{"formula": "InBP2", "sg": "P3m1, #156", "xc": "hybrid DFT (HSE06)", "remark": "doubtful: it includes the strain energy of another functional's geometry", "heat of formation [eV per atom]": 0.10}
{"formula": "Pt2ZnSi2", "sg": "C2/m, #12", "xc": "hybrid DFT (HSE06)", "heat of formation [eV per atom]": -0.63}
{"formula": "MgHgZnTe3", "sg": "Cm, #8", "xc": "DFT (PBEsol)", "heat of formation [eV per atom]": -0.44}
{"formula": "La3Ag2NiSn3", "sg": "P-62m, #189", "xc": "DFT (r2SCAN)", "heat of formation [eV per atom]": -0.58}
{"formula": "BaLu2O4", "sg": "Fd-3m, #227", "xc": "hybrid DFT (HSE06)", "heat of formation [eV per atom]": -3.37}
{"formula": "SnSO5", "sg": "C2/c", "xc": "WC", "heat of formation [eV per atom]": -1.27}
{"formula": "TaMo3Rh2Co2", "sg": "Fmm2, #42", "xc": "DFT (r2SCAN)", "heat of formation [eV per atom]": -0.06}
{"formula": "Mg5La6Ag", "sg": "Cmmm, #65", "xc": "hybrid DFT (HSE06)", "remark": "doubtful: it includes the strain energy of another functional's geometry", "heat of formation [eV per atom]": -0.17}